{"compound": "W2GeSi3", "space_group": "I4_1md, no. 109", "system": "+2% uniaxial strain along [001], other dimensions held", "method": "r²SCAN", "mean nearest-neighbour distance [angstrom]": 2.625, "shortest Si–neighbor distance in the first coordination shell [angstrom]": 2.608, "distance from silicon to the furthest atom in its first coordination sphere [angstrom]": 2.742}
{"compound": "Al3As2Sb", "space_group": "I-4m2, no. 119", "method": "PBE+D3", "v_t (polycrystal) [km s⁻¹]": 3.034, "θ_D from elastic constants [K]": 342.5}
{"compound": "NbWCo4", "space_group": "F-43m, no. 216", "system": "-3% uniaxial strain along [001]", "method": "MACE-MPA-0 (machine-learned potential)", "mean atomic volume [Å^3/atom]": 12}
{"compound": "ZrGe3O8", "space_group": "Cmmm, no. 65", "method": "rigid-ion Morse (force field)", "mean atomic volume [Å^3/atom]": 10}